1. Fe6GeRh (P4/mmm, tetragonal): r2SCAN redness minus yellowness (a* − b*) -3.1